{"formula": "Mo(110) (clean surface)", "case": "reaction Hf(NMe2)4 → C8H23HfN4* + H* (by C-H scission; Hf(NMe2)4 = tetrakis(dimethylamido)hafnium) at a full inhibitor layer of acetylacetone (enol) (bound by Hacac → C5H7O2* + ½ H2; 3.3 per nm²), less one molecule per cell,, 1.54 nm² cell, gas at 10 Pa", "xc": "transition-state theory on rev-vdW-DF2//r²SCAN+rVV10", "remark": "not checked against measurements; assumes that the H is carried off; from a constrained structure, not a true saddle; with estimated vibrations", "log10 of the net rate per site in s⁻¹, ignoring competing reactions (150 °C)": -7.2, "log10 of the net rate per site in s⁻¹, ignoring competing reactions (250 °C)": -7.0, "log10 of the net rate per site in s⁻¹, ignoring competing reactions (350 °C)": -6.8}
{"formula": "amorphous indium gallium zinc oxide with an atomic ratio of In:Ga:Zn = 5:1:3", "case": "O atom (bonded to 2 In, 1 Ga and 1 Zn; 3.74 Å from the defect) at an O vacancy holding one H (charge +1; as H on metal; the missing O was bonded to 3 In and 1 Zn; nearest metals Zn at 1.8 Å, In at 2.2 Å, In at 2.3 Å, In at 2.5 Å and In at 3.6 Å)", "xc": "LAK on r²SCAN geometries", "remark": "such values missed their lab check; a learned potential made the glass", "quadrupole coupling C_Q of ¹⁷O [MHz]": -1.25}
{"formula": "Cu(111) (clean surface)", "case": "reaction HfCp2Cl2 → Hf(C5H5)Cl2* + C5H5* (HfCp2Cl2 = dichlorobis(cyclopentadienyl)hafnium), 0.88 nm² cell, gas at 10 Pa", "xc": "transition-state theory on r²SCAN+rVV10", "remark": "this method missed its lab check on sticking probabilities; a higher saddle may lie on the way; crowded by its periodic images; the saddle covers only part of the step", "Arrhenius activation energy of the reaction from the adsorbed state (250 °C) [eV]": 0.75, "log10 of the prefactor of the reaction from the adsorbed state in s⁻¹ (250 °C)": 12.4, "log10 of the rate constant of the reaction from the adsorbed state in s⁻¹ (250 °C)": 5.3, "log10 of the reverse rate constant in s⁻¹ (250 °C)": 2.4, "log10 of the forward rate per site in s⁻¹, ignoring the reverse reaction (250 °C)": 0.8}
{"formula": "Ga2O3 (amorphous)", "case": "O atom (bonded to 3 Ga at 1.85 to 1.90 Å) (the higher in coupling of 2 such), defect-free, quenched sample 1", "xc": "r²SCAN with semicore states", "remark": "such values missed their lab check; a learned potential made the glass", "quadrupole coupling C_Q of ¹⁷O [MHz]": 5.39}
{"formula": "HCl/hydroxylated m-HfO2(001), θ(HCl) = 0.9 nm⁻², bridging OH before adsorption 7.6 nm⁻²", "case": "removal of one surface atom as H2O(g), 1.05 nm² cell", "xc": "HSE06//r²SCAN+rVV10", "remark": "not checked against measurements; an upper bound", "removal energy (at the easiest site found, with any ligands taken from the surface) [eV]": 1.34}
{"formula": "Co", "sg": "P6_3/mmc, no. 194", "case": "brittle cleavage along a (0001) sheet of Pd solutes occupying Co lattice sites, 4.78 Pd per nm² or 1 per 4 primitive cells of the plane, neutral cell, cut between atomic planes 1.98 Å apart", "xc": "r²SCAN on rescaled PBEsol geometries", "remark": "not checked against measurements", "change in the rigid work of separation per Pd atom (from the pure crystal's) [eV]": -0.48, "peak traction (in rigid separation, estimated at PBEsol's peak opening) [GPa]": 31.5, "relative change in the peak traction (from the pure crystal's, estimated at PBEsol's peak opening) [%]": -9.2}
{"formula": "clean MgO(100) surface with an adsorbed Ni_4 cluster", "case": "unreacted with the surface", "xc": "rev-vdW-DF2", "remark": "the same calculation in r2SCAN+rVV10 missed its lab check", "energy of the heaped or upright form less the flat-lying form [eV]": -0.55}
{"formula": "Ti-doped monoclinic HfO2 (P21/c) with 6.25% of cation sites substituted", "case": "clamped to the polar phase's (001) plane at -2% biaxial strain, in its own lowest orientation, one quasi-random Hf30Ti2O64 cell", "xc": "r²SCAN+rVV10", "monoclinic angle [degrees]": 98.0, "volume per cation site [Å³]": 32.98, "mean in-plane stress (positive if tensile) [GPa]": -9.7}
{"formula": "SiF2 on p(2×2)-O/Ru(0001), 0.25 ML O in hcp hollows", "case": "coverage 0.99 per nm², intact", "xc": "vdW-DF2", "remark": "a bond of the surface opens", "shortest bond from adsorbate Si to surface Ru [Å]": 2.44}
{"formula": "a-InGaO (In:Ga = 1:1)", "case": "O atom (bonded to 2 In and 1 Ga at 1.84 to 2.20 Å) (the lower in coupling of 2 such), defect-free, quenched sample 2", "xc": "r2SCAN", "remark": "such values missed their lab check; a learned potential made the glass", "quadrupole coupling C_Q of ¹⁷O [MHz]": 4.81, "field-gradient asymmetry η": 0.59}
{"formula": "Si–Ge bond cleavage in Si(GeH3)3-GeH3 (a cluster model of SiGe) by F⁻ in aqueous solution", "case": "3 further explicit waters, etchant at 1 mol/L, associative path", "xc": "ωB97M-V/C-PCM//B3LYP-D4", "remark": "this method missed its lab check; ωB97M-V's barriers for Ge and SiGe are far above those from measured etch rates", "Gibbs energy barrier at 25 °C (largest rise from the reactants or any minimum reached first) [kJ/mol]": 93.9, "log10 of the Eyring rate per bond in s⁻¹ (25 °C, 1 mol/L of etchant)": -3.7}
{"formula": "Mo(110) under a methylated silica monolayer that faces it with 4 hydroxyl groups per Si8O12 cell", "case": "a model of a low-k dielectric", "xc": "rev-vdW-DF2", "remark": "not checked against measurements; an idealized interface", "work of adhesion [J/m²]": 0.329}
{"formula": "Si", "case": "interstitial Os atom (Os_{i}), charge +1, spin 1/2, about D2d symmetry, nucleus: Si with 4 Si at 2.36 to 2.38 Å and 1 Os at 2.75 Å, 2.75 Å from the atom with the most spin, mean of 2 alike", "xc": "DD-PBE0 on HSE06 geometries", "remark": "sensitive to the k-mesh", "net spin on the atom (in its Voronoi cell) [electrons]": 0.023}
{"formula": "C2/m β-Ga2O3 with 8.33% Si-for-Ga substitution (3.2×10²¹ dopants per cm³)", "case": "periodic array of neutral dopants, site beside 4 O, at the undoped r2SCAN lattice, no spin-orbit coupling", "xc": "LAK on r²SCAN geometries", "remark": "not checked against measurements", "Fermi level above the conduction band edge [eV]": 1.836}
{"formula": "a-InZnO (In:Zn = 1:5)", "case": "O atom (bonded to 1 In and 3 Zn at 1.88 to 2.19 Å), defect-free, quenched sample 1", "xc": "LAK on r²SCAN geometries", "remark": "such values missed their lab check; a learned potential made the glass", "quadrupole coupling C_Q of ¹⁷O [MHz]": -2.98}
{"formula": "bare C54 TiSi2(001) surface", "case": "MoO2Cl2 adsorbed on a full inhibitor layer of trimethoxy(propyl)silane (bound by Si(nPr)(OMe)3 → SiC5H13O2* + CH3O*; 1.3 per nm²), 1.57 nm² cell", "xc": "transition-state theory on r²SCAN+rVV10", "remark": "not checked against measurements; the slab has a lower form; with estimated vibrations", "Arrhenius activation energy of molecular desorption (400 °C) [eV]": 4.79, "log10 of the prefactor of molecular desorption in s⁻¹ (400 °C)": 19.2, "log10 of the rate constant of molecular desorption in s⁻¹ (250 °C)": -27.0, "log10 of the rate constant of molecular desorption in s⁻¹ (400 °C)": -16.7, "log10 of the rate constant of molecular desorption in s⁻¹ (550 °C)": -10.1}
{"formula": "amorphous phase of SiO2", "case": "reaction Si-O + CH3OH → Si-OCH3 + H-O of one molecule with one Si-O bond, at one 1.61 Å bond picked as typical, with the attacked Si bonded to 4 O, and the leaving O to 2 Si at an angle of 158° to the bond", "xc": "transition-state theory on r²SCAN+rVV10", "remark": "not checked against measurements; a learned potential made the glass; rough, as the saddle's unstable mode wasn't resolved; no tunnelling or back reaction", "log10 of the prefactor in s⁻¹ (including the zero-point term, 25 °C)": 12.5, "log10 of the rate constant in s⁻¹ (once the molecule is beside the bond, 400 °C)": 0.1, "log10 of the rate per bond in s⁻¹ (in equilibrium with the gas at 1 bar, 400 °C)": -6.8, "log10 of the prefactor in s⁻¹ (including the zero-point term, 400 °C)": 12.2, "log10 of the rate constant in s⁻¹ (once the molecule is beside the bond, 900 °C)": 5.1, "log10 of the rate per bond in s⁻¹ (in equilibrium with the gas at 1 bar, 900 °C)": -2.3}
{"formula": "cubic Sc2O3", "sg": "Ia-3", "case": "Cu on Sc's site, on the 8a site with 6 O neighbours at a mean 2.12 Å", "xc": "DD-RSH-CAM", "distance from the Cu atom to its nearest neighbour, O (charge +2) [Å]": 1.96, "displacement of the Cu atom from the lattice site (charge +2) [Å]": 0.15, "distance from the Cu atom to its nearest neighbour, O (charge 0) [Å]": 2.02, "displacement of the Cu atom from the lattice site (charge 0) [Å]": 0.00, "distance from the Cu atom to its nearest neighbour, O (charge -1) [Å]": 2.07, "displacement of the Cu atom from the lattice site (charge -1) [Å]": 0.01}
{"formula": "bare AlN(10-10) surface", "case": "reaction InCH3(g) → InCH3* (adsorption of a growth species), 1.23 nm² cell", "xc": "ωB97M-V//r²SCAN+rVV10", "remark": "not checked against measurements", "adsorption energy (negative if bound) [eV]": -2.08}
{"formula": "gas-phase ion-pair formation e⁻ + Hf(EtCp) → Hf⁺ + EtCp⁻ + e⁻", "xc": "PBE0-D3(BJ)//ωB97X-D3(BJ)", "remark": "not checked against measurements; an atom's spin-orbit lowering may be too small", "thermochemical threshold energy at 0 K [eV]": 9.19}
{"formula": "LiAuSn", "sg": "P6_3/mmc, no. 194", "case": "r2SCAN structure", "xc": "r²SCAN + Boltzmann transport with a constant mean free path", "remark": "this method missed its lab check", "ordinary weak-field Hall coefficient at 295 K (negative if electron-like) (field along a) [×10⁻¹⁰ m³/C]": 0.837, "ordinary weak-field Hall coefficient at 295 K (negative if electron-like) (field along c) [×10⁻¹⁰ m³/C]": 4.46, "ordinary weak-field Hall coefficient at 295 K (negative if electron-like) (averaged over directions) [×10⁻¹⁰ m³/C]": 2.04}
{"formula": "low-density amorphous InGaZnO4 (5.53 g/cm³)", "case": "Ga atom (neighbours O at 1.84, 1.86, 1.90 and 1.92 Å; nearest metal In at 3.04 Å; 5.0 Å from the defect) at an O vacancy (charge +1; the missing O was bonded to 1 In, 1 Ga and 1 Zn; nearest metals In at 2.3 Å, Zn at 2.3 Å, Ga at 2.6 Å, Zn at 3.2 Å and Zn at 3.4 Å)", "xc": "r2SCAN", "remark": "a learned potential made the glass; it may ionize in a larger cell", "net s spin on the atom (in its PAW sphere) [electrons]": 0.004, "net p spin on the atom (in its PAW sphere) [electrons]": 0.002, "net d spin on the atom (in its PAW sphere) [electrons]": 0.000}
{"formula": "clean (110) surface of RuAl", "case": "F atom (bonded to C; one of 3 alike) of intact adsorbed CF3COOH, coverage 1.00 per nm²", "xc": "r²SCAN on r²SCAN+rVV10 geometries", "Bader charge of F (ground state) [e]": -0.67, "Bader charge of F (with the core hole, counting its charge) [e]": 0.04, "adsorbate's gain of Bader electrons with the core hole (which overstates the charge transfer)": 0.42, "range of the initial-state F 1s shifts over the like atoms (highest less lowest) [eV]": 0.07}
{"formula": "Ge", "case": "defect pair of a vacancy and a vacancy (V_{Ge}–V_{Ge}), at the measured lattice, charge -3, spin 1/2, about C1 symmetry, nucleus: Ge with 3 Ge at 2.49 to 2.53 Å, 4.29 Å from the atom with the most spin", "xc": "HSE06", "remark": "probably depends on the cell's size; sensitive to the k-mesh; rough, as it's sensitive to the k-mesh; the isotropic part lacks core polarization", "isotropic ⁷³Ge hyperfine coupling a [MHz]": 63.8, "axial ⁷³Ge hyperfine coupling b (A∥ = a + 2b) [MHz]": 2.51}